First-principles data

ordered In<sub>0.75</sub>Ga<sub>0.25</sub>S (space group #10), substitutional Te on the S site (site 1 of 4), substituted fraction x = 1/16; GGA-PBEsol (remark: doubtful: it relaxed to a cell whose proportions differ from the given one's by over 8%); substitutional energy: 0.94 eV
Mg2Sc6O (space group Fm-3m), Li substituting for Mg, 1 in 8; HSE; N(E) within ~0.4 eV of E<sub>F</sub>: 0.745 states/eV per atom
Sc4Au3Ge (space group R-3m); PET-MAD-S 1.6 (machine-learned potential); cell volume per atom: 19.3 Å³ per atom
BiZnCu (space group #216); HSE; formation energy: 0.05 eV per atom
(100)-oriented ordered Ga<sub>0.6</sub>Al<sub>0.4</sub>P surface (space group #5), 17.2 Å slab; r²SCAN; surface energy σ: 1.49 J/m2
YSc4N5 (space group R-3m), O substituting for N (site 1 of 3), 1 in 15; GGA-PBEsol (remark: doubtful); substitutional energy: -3.23 eV
Al<sub>2</sub>GaIn<sub>3</sub>P<sub>6</sub> (space group #8), neutral missing P atom (site 2 of 6), relative to the pure elements, supercell of 36 atoms; OFR2 (remark: doubtful: it includes the strain energy of another functional's geometry); defect formation energy: 3.30 eV
(010)-oriented Ga<sub>2</sub>In<sub>4</sub>Sr<sub>3</sub> surface (space group #12), 9.7 Å slab; r²SCAN+SOC (remark: doubtful: it includes the strain energy of another functional's geometry); surface energy σ: 0.75 J/m2
ZnMgCu<sub>7</sub>Ca<sub>3</sub> (space group #160); r²SCAN; formation energy: -0.11 eV per atom
Sn<sub>2</sub>Ba<sub>2</sub>S<sub>3</sub>O<sub>3</sub> (space group #69); r²SCAN (remark: doubtful); N(E) within ~0.4 eV of E<sub>F</sub>: 0.243 states/eV per atom
(11-20)-oriented AlCaSiH surface (space group #156), 8.2 Å slab; HSE; slab thickness between the outermost nuclei: 8.391 Å; shortest nearest-neighbor distance: 1.656 Å
W2RuAl5 (space group P4/mmm), Sn substituting for Al (next to 8 Al and 4 W), 1 in 20; r²SCAN; N(E) within ~0.4 eV of E<sub>F</sub>: 0.540 states/eV per atom
2H-ScCuO2 (space group P63/mmc), La substituting for Sc, 1 in 8; DD-RSH-CAM; calculated largest energy gap near the Fermi level: 4.325 eV; calculated gap between the highest occupied and lowest unoccupied levels: 4.325 eV [measured: undoped ScCuO2 (phase not stated): optical gap 3.3 eV]
Pt<sub>3</sub>ZrMg<sub>2</sub> (space group #123); rVV10; N(E) within ~0.4 eV of E<sub>F</sub>: 0.534 states/eV per atom
SnV<sub>4</sub>C<sub>2</sub>Se (space group #187); r²SCAN; cell volume per atom: 12.9 Å³ per atom
(100)-oriented Ti<sub>2</sub>HfSiO<sub>8</sub> surface (space group #44), 9.6 Å slab; HSE; E<sub>vac</sub> − E<sub>VBM</sub>: 8.42 eV